Computed values

Calculations on CoCl(ad) + H(ad) → Co(ad) + HCl(ad) on Co/Si-terminated CoSi2(110) with rev-vdW-DF2 yield a Co-Cl distance in the transition state (breaking bond) of 3.96 Å, a Cl-H distance in the transition state (forming bond) of 1.55 Å, a magnitude of the transition state's imaginary frequency (rigid slab) of 391 cm-1, a net Bader charge on the adsorbate in the transition state of -0.56 e and a zero-point correction to the forward barrier of -0.08 eV. With rev-vdW-DF2, we obtain for the reaction Co(tmeda)Cl2* + SiH3* → Co(tmeda)Cl* + SiH3Cl* on Co/Si-terminated CoSi(100) (tmeda: tetramethylethylenediamine) (remark: the barrier may be far too high, as the path may not begin at the reactant's lowest pose) a Co-Cl distance in the transition state (breaking bond) of 2.76 Å, a Cl-Si distance in the transition state (forming bond) of 3.03 Å, a magnitude of the transition state's imaginary frequency (rigid slab) of 116 cm-1, a net Bader charge on the adsorbate in the transition state of -0.58 e and a zero-point correction to the forward barrier of -0.01 eV. Calculations on the reaction CoCl2* + B* → CoCl* + BCl* on Co(0001) with rev-vdW-DF2 (remark: the saddle is only one stage's, and another may be higher; a lower path, on which other bonds change too, may exist; DFT didn't follow the whole path) yield a Co-Cl distance in the transition state (breaking bond) of 2.17 Å, a Cl-B distance in the transition state (forming bond) of 2.54 Å, a magnitude of the transition state's imaginary frequency (rigid slab) of 49 cm-1, a net Bader charge on the adsorbate in the transition state of -0.47 e and a zero-point correction to the forward barrier of -0.01 eV.